Simulation summary

Q: What does r2SCAN+rVV10 with independent particles and G0W0's gap give for LiInTe2 in Pmc21 (gap: G0W0, wavelength: 589, thickness: 500)?
A: The spread of the onset of absorption between polarisations is 0.17 eV, the absorption coefficient at 589 nm is 0.00 per μm, the limiting solar efficiency of a film 500 nm thick is 14.9 % and the electronic permittivity by independent particles is 6.10.

Q: What does r2SCAN+U with independent particles and r2SCAN+U's gap give for Ra2CuO3 in Cmcm?
A: The spread of the onset of absorption between polarisations is 0.67 eV, the electronic permittivity by independent particles is 5.58 and the absorption coefficient at 589 nm is 16.42 per μm.

Q: What does r2SCAN+U with independent particles and r2SCAN+U's gap give for post-perovskite Fe2O3?
A: The spread of the onset of absorption between polarisations is 0.30 eV, the electronic permittivity by independent particles is 7.56, the absorption coefficient at 589 nm is 2.51 per μm and the limiting solar efficiency of a film 30 nm thick is 8.2 %.
In experiments on Fe2O3 (α, R-3c), the electronic permittivity is 7 (in the basal plane, 298 K, infrared-active phonon modes).

Q: What does r2SCAN with independent particles and HSEsol's gap give for ZnGaAlSiAs4 in I-4 (gap: own, wavelength: 589, thickness: 500)?
A: The spread of the onset of absorption between polarisations is 0.07 eV, the absorption coefficient at 589 nm is 0.12 per μm, the limiting solar efficiency of a film 500 nm thick is 14.4 % and the electronic permittivity by independent particles is 9.83.

Task: estimate the r2SCAN+rVV10 with independent particles and HSE06's gap result for Rb2Te2 in P-62m.
Answer: spread of the onset of absorption between polarisations 0.50 eV, electronic permittivity by independent particles 4.31, limiting solar efficiency of a film 500 nm thick 4.4 % and absorption coefficient at 589 nm 0.29 per μm

Q: What does r2SCAN+U with independent particles and HSE06's gap give for Ni3GeO6 in R3 (gap: HSE06, wavelength: 589, thickness: 500)?
A: The spread of the onset of absorption between polarisations is 0.02 eV, the absorption coefficient at 589 nm is 0.00 per μm, the limiting solar efficiency of a film 500 nm thick is 17.6 % and the electronic permittivity by independent particles is 7.25.

Q: What does r2SCAN with independent particles and G0W0's gap give for zinc-blende GeSi in F-43m?
A: The spread of the onset of absorption between polarisations is 0.00 eV, the electronic permittivity by independent particles is 11.84, the limiting solar efficiency of a film 500 nm thick is 3.8 % and the absorption coefficient at 589 nm is 0.00 per μm.

Task: estimate the r2SCAN with independent particles and HSE06's gap result for W2S7 in P3m1.
Answer: spread of the onset of absorption between polarisations 0.36 eV, electronic permittivity by independent particles 9.21, limiting solar efficiency of a film 500 nm thick 9.1 % and absorption coefficient at 589 nm 0.06 per μm